Task: estimate the rMS-RPBEl result for the point defect B_i^{0} in Zn2Pd2Ca (I4/mmm) (30-atom cell).
Answer: DOS within ~0.4 eV of E_F 0.355 states/eV per atom